DFT results

Task: estimate the HSE06+D3(BJ)-ATM result for Sc2InGaO6 (space group R3, No. 146) (+1% biaxial strain in the (11-20) plane).
Answer: calculated band-gap energy 5.4 eV